First-principles data

Task: estimate the G0W0@ωB97X-D3(BJ)//ωB97X-D3(BJ) result for gaseous Ir(MeCp)2 (name: bis(methylcyclopentadienyl)iridium) (remark: not checked against measurements).
Answer: binding energy of occupied level 13 counted down from the HOMO, degenerate levels counted once 10.5 eV, binding energy of occupied level 14 counted down from the HOMO, degenerate levels counted once 12.1 eV, binding energy of occupied level 15 counted down from the HOMO, degenerate levels counted once 12.3 eV, binding energy of occupied level 16 counted down from the HOMO, degenerate levels counted once 12.7 eV, binding energy of occupied level 17 counted down from the HOMO, degenerate levels counted once 13.2 eV and binding energy of occupied level 18 counted down from the HOMO, degenerate levels counted once 13.5 eV

Q: What does G0W0@ωB97X-D3(BJ)//ωB97X-D3(BJ) give for gaseous RuEt(CO)2 (name: dicarbonyl(ethyl)ruthenium) (remark: not checked against measurements)?
A: The binding energy of occupied level 13 counted down from the HOMO, degenerate levels counted once is 15.9 eV, the binding energy of occupied level 14 counted down from the HOMO, degenerate levels counted once is 16.0 eV, the binding energy of occupied level 15 counted down from the HOMO, degenerate levels counted once is 18.5 eV, the binding energy of occupied level 16 counted down from the HOMO, degenerate levels counted once is 20.3 eV, the binding energy of occupied level 17 counted down from the HOMO, degenerate levels counted once is 24.6 eV and the binding energy of occupied level 18 counted down from the HOMO, degenerate levels counted once is 34.3 eV.

Task: estimate the G0W0@ωB97X-D3(BJ)//ωB97X-D3(BJ) result for gaseous Zr(NEtMe)4 (name: tetrakis(ethylmethylamido)zirconium (TEMAZ)) (remark: not checked against measurements).
Answer: binding energy of occupied level 13 counted down from the HOMO, degenerate levels counted once 14.4 eV, binding energy of occupied level 14 counted down from the HOMO, degenerate levels counted once 14.8 eV, binding energy of occupied level 15 counted down from the HOMO, degenerate levels counted once 15.2 eV, binding energy of occupied level 16 counted down from the HOMO, degenerate levels counted once 15.7 eV, binding energy of occupied level 17 counted down from the HOMO, degenerate levels counted once 16.0 eV and binding energy of occupied level 18 counted down from the HOMO, degenerate levels counted once 18.9 eV

Task: estimate the G0W0@ωB97X-D3(BJ)//ωB97X-D3(BJ) result for gaseous SiH3(iPr-amd) (name: (N,N'-diisopropylacetamidinato)silane).
Answer: binding energy of occupied level 13 counted down from the HOMO, degenerate levels counted once 14.6 eV, binding energy of occupied level 14 counted down from the HOMO, degenerate levels counted once 15.2 eV, binding energy of occupied level 15 counted down from the HOMO, degenerate levels counted once 15.4 eV, binding energy of occupied level 16 counted down from the HOMO, degenerate levels counted once 15.8 eV, binding energy of occupied level 17 counted down from the HOMO, degenerate levels counted once 16.8 eV and binding energy of occupied level 18 counted down from the HOMO, degenerate levels counted once 16.8 eV

Q: What does G0W0@ωB97X-D3(BJ)//ωB97X-D3(BJ) give for gaseous P(tBu) (name: (tert-butyl)phosphorus) (remark: not checked against measurements)?
A: The binding energy of occupied level 13 counted down from the HOMO, degenerate levels counted once is 20.0 eV, the binding energy of occupied level 14 counted down from the HOMO, degenerate levels counted once is 22.5 eV and the binding energy of occupied level 15 counted down from the HOMO, degenerate levels counted once is 25.7 eV.

Task: estimate the G0W0@ωB97X-D3(BJ)//ωB97X-D3(BJ) result for gaseous Pt(O2CH)2 (name: bis(formato)platinum) (remark: not checked against measurements).
Answer: binding energy of occupied level 13 counted down from the HOMO, degenerate levels counted once 17.6 eV, binding energy of occupied level 14 counted down from the HOMO, degenerate levels counted once 18.0 eV, binding energy of occupied level 15 counted down from the HOMO, degenerate levels counted once 21.0 eV, binding energy of occupied level 16 counted down from the HOMO, degenerate levels counted once 21.3 eV, binding energy of occupied level 17 counted down from the HOMO, degenerate levels counted once 31.3 eV and binding energy of occupied level 18 counted down from the HOMO, degenerate levels counted once 34.6 eV

Q: What does G0W0@ωB97X-D3(BJ)//ωB97X-D3(BJ) give for gaseous TaCl5(SMe2) (name: pentachloro(dimethyl sulfide)tantalum) (remark: not checked against measurements)?
A: The binding energy of occupied level 13 counted down from the HOMO, degenerate levels counted once is 16.4 eV, the binding energy of occupied level 14 counted down from the HOMO, degenerate levels counted once is 20.8 eV, the binding energy of occupied level 15 counted down from the HOMO, degenerate levels counted once is 23.7 eV, the binding energy of occupied level 16 counted down from the HOMO, degenerate levels counted once is 24.4 eV, the binding energy of occupied level 17 counted down from the HOMO, degenerate levels counted once is 25.0 eV and the binding energy of occupied level 18 counted down from the HOMO, degenerate levels counted once is 26.3 eV.

Task: estimate the G0W0@ωB97X-D3(BJ)//ωB97X-D3(BJ) result for gaseous HfCpH2 (name: (cyclopentadienyl)dihydridohafnium) (remark: not checked against measurements).
Answer: binding energy of occupied level 13 counted down from the HOMO, degenerate levels counted once 27.5 eV